cadmium telluride, [111] axis strained by +1%, remaining dimensions unchanged; DFT-HSE06; computed band gap 1.48 eV [measured: CdTe (F-43m): band gap = 1.4 eV (p-type electrode)]
Mn2 Sc3 Zn1 [#123]; DFT-HSE06; computed band gap 0.00 eV
As1 Mg4 P2 Rb1 [#123], under uniaxial strain of +1.2% in the [100] direction; DFT-HSE06; computed band gap 1.80 eV
Pd1 Pt2 Y1 [#65]; HSEsol; computed band gap 0.00 eV
TiSnPtS6 [P3m1]; HSE06+D3(BJ); computed band gap 0.76 eV
Hf2 S3 Se2 Te1 Ti1 [#8]; HSE06+D3(BJ); computed band gap 0.00 eV
Cu1 Ga2 Pt1 [#119]; DFT-HSE06; computed band gap 0.00 eV
Nb1 O4 Sr2 [#139], at a pressure of 10 GPa; TM; computed band gap 0.00 eV